{"formula": "Si3N4 on Si(001)", "case": "N atom (bonded to 3 Si at 1.68 to 1.72 Å; 3.4 Å from the defect's centre; 3.8 Å into the amorphous Si3N4 from the other interface) at interstitial H (charge +1; 4.2 Å into the amorphous Si3N4 from the interface) in a stack", "xc": "HSE06 ΔSCF", "remark": "atoms' shifts narrowly missed their lab check; one small model of the interface", "ΔE_B(N 1s) relative to the same atom in the defect-free system [eV]": 0.89}
{"formula": "clean m-HfO2(001)", "case": "surface Hf atom (bonded to 6 O, and to Cl of the adsorbate; 1.2 Å below the adsorbate-free surface's top heavy atom) beside reacted SiCl4 (split into Cl3Si (on Hf and O) and Cl (on Hf)), coverage 0.95 per nm²", "xc": "HSE06 ΔSCF on r²SCAN+rVV10 geometries", "remark": "its lab check passed, but had no case like this; the surface is metastable, as it has a lower form; includes a rearrangement of the slab; its calibration, in a metal, may not carry over; other products may be lower; less sure for a transition metal in a compound", "Hf 4f7/2 binding energy (referenced to the vacuum level of the adsorbate-free surface, calibrated to one measured line) [eV]": 22.53}
{"formula": "MoSi2 (moly disilicide)", "sg": "I4/mmm", "case": "cobalt incorporated on the silicon sublattice", "xc": "r²SCAN", "QTAIM atomic charge q(Co) [e]": 0.07, "Co site moment, m(Co) [μB]": 1.92, "defect relaxation volume [Å³]": 1.1, "shortest cobalt-silicon distance [Å]": 2.50, "shortest cobalt-molybdenum distance [Å]": 2.53}
{"formula": "hydrogen-terminated silicon (100)-(2×1) with one hydrogen atom at each end of every dimer", "case": "band of the bend of CH bonded to two C (the 9th highest in wavenumber of 9 such; one mode per cell) at the reacting site after the step Si-H* + SiPh(OMe)3 → Si-SiPh(OMe)2* + MeOH, 1.2 nm² cell", "xc": "r²SCAN+rVV10", "remark": "the product may have lower forms", "harmonic normal-mode frequency [cm-1]": 717, "harmonic wavenumber with deuterium substituted for hydrogen [cm-1]": 553}
{"formula": "wurtzite aluminium nitride", "sg": "P63mc", "case": "defect pair of zirconium incorporated on the aluminum sublattice and an aluminum vacancy defect, charge 0, spin 1, about Cs symmetry, nucleus: Al with 4 N at 1.87 to 1.89 Å, 1.89 Å from the atom with the most spin, mean of 2 alike", "xc": "PBEsol on HSE06 geometries", "remark": "the isotropic part lacks core polarization", "isotropic hyperfine parameter a for ²⁷Al [MHz]": -10.9, "²⁷Al dipolar hyperfine coupling b (A_∥ = a_iso + 2b) [MHz]": 0.54}
{"formula": "the reaction Al(CH3)3* → Al(CH3)2* + CH3* on Al/Ni-terminated NiAl(110) precovered with 22.4 Ni per nm²", "case": "0.94 nm² cell", "xc": "harmonic transition-state theory on optB88-vdW//rev-vdW-DF2", "remark": "the same calculation in rev-vdW-DF2 missed its lab check on clean surfaces' barriers; an adsorbed state may be short-lived; the surface itself rearranges; the program warned about an electronic state; the layer rearranges into a lower form than its reference", "log10 of the site-normalized backward rate constant in s⁻¹ at unit coverages, 300 °C": 7.5}
{"formula": "the reaction Hf(N(CH3)2)2(Cp)* → Hf(N(CH3)2)2* + (Cp)* on Hf/N-terminated HfN(100)", "xc": "RPBE//rev-vdW-DF2", "remark": "this method puts whole depositions too far uphill", "energy change of the surface reaction, each species adsorbed on its own [eV]": 0.19}
{"formula": "conversion of adsorbed Ru(acac)2(CO)2 into adsorbed Ru(acac)2(CO) plus adsorbed CO on Ru(10-15) covered beforehand with 5.9 O per nm²", "case": "1.69 nm² cell, acac: acetylacetonate", "xc": "RPBE//rev-vdW-DF2", "remark": "the layer rearranges into a higher form than its reference, and a lower one may exist; the search may have missed a lower arrangement of the layer; the reactant is unbound in this method, so this means little; the top lies below the separated reactants or products", "E_a from the adsorbed reactant [eV]": -0.01}